Calculated properties

amorphous Ta2O5 surface with an OH density of 4.7 nm⁻², bis(ethylcyclopentadienyl)ruthenium adsorbed on a full inhibitor layer of ethanol (bound by EtOH + OH* → C2H5O* + H2O; 4.7 per nm²), surface cell area 1.27 nm²
functional: r2SCAN+rVV10
remark: one patch of a glass that a learned potential made; the slab has a lower form
shortest distance from the molecule's H to an inhibitor's H: 2.27 Å
height of the precursor's Ru above the undisturbed layer's top heavy atom: 2.0 Å
net Bader charge of the adsorbed molecule: 0.01 e

monoclinic HfO2 (space group P2_1/c), hafnium-site boron
functional: DD-RSH-CAM
remark: this method missed its lab check
highest stable charge: 3 e
lowest stable charge: -1 e

polar Pca2₁ phase of HfO2 with 3.12 cat.% Si, σ = 0, single SQS configuration, Hf31SiO64
functional: LDA
remark: not checked against measurements
mean optical permittivity: 5.12

2H-WS2 (space group P6_3/mmc), hydrogen interstitial, 2H polytype, at the measured lattice, charge +1, D3h symmetry, local vibrational mode: the 2nd highest of 3
functional: HSE
harmonic wavenumber: 714 cm-1

Si2Cl6 adsorbed on bare rutile TiO2(110), coverage 0.87 per nm², reacted: split into Si2Cl4 (on O) and 2 × Cl (on Ti), 2 Si-Cl bonds opened
functional: HSE06-D3//r2SCAN+rVV10
remark: not checked against measurements; depends on the slab's thickness; other products may be lower
reactive adsorption energy from the gas (negative if exothermic): -3.67 eV

clean W(110) surface, reaction HexSH → C6H13S* + H* (by C-H scission; HexSH = hexanethiol), 1.13 nm² surface unit cell, gas-phase pressure of 10 Pa
functional: transition-state theory on rev-vdW-DF2//r2SCAN+rVV10
remark: this method missed its lab check on sticking probabilities; with estimated vibrations
log10 of the rate constant of the reaction from the adsorbed state in s⁻¹ (250 °C): 7.0

melt-quenched amorphous InGaZnO4 (quench rate 3 K/ps), In atom (bonded to 5 O; 3.62 Å from the defect) at an O vacancy (charge +2; the missing O was bonded to 1 Ga and 2 Zn; nearest metals Ga at 2.0 Å, Zn at 2.1 Å, Zn at 2.7 Å, Ga at 3.1 Å and Ga at 3.1 Å)
functional: r²SCAN
remark: not checked against measurements; a learned potential made the glass; the structure isn't a minimum in HSE06; includes a lasting rearrangement of the glass; without the cell's charged background, about 0.2 eV higher per unit of positive charge; with the core hole its sign may differ
initial-state In 1s binding-energy shift (relative to its element's mean in the defect-free film): 0.17 eV
initial-state In 1s binding-energy shift (relative to the same atom without the defect): -0.11 eV

amorphous SiO2 surface with an OH density of 4.1 nm⁻², reaction O-H* + HfCp(OMe)3 → O-Hf(C5H5)(OMe)2* + MeOH (HfCp(OMe)3 = (cyclopentadienyl)trimethoxohafnium), 1.45 nm² surface unit cell, gas-phase pressure of 10 Pa
functional: transition-state theory on optB88-vdW//r2SCAN+rVV10
remark: r2SCAN+rVV10 missed its lab check on sticking probabilities; one patch of a glass that a learned potential made; the slab has a lower form
log10 of the net rate per site in s⁻¹, ignoring competing reactions (150 °C): 4.1
log10 of the net rate per site in s⁻¹, ignoring competing reactions (250 °C): 4.1
log10 of the net rate per site in s⁻¹, ignoring competing reactions (350 °C): 4.0
log10 of the net rate per site in s⁻¹, ignoring competing reactions (450 °C): 3.2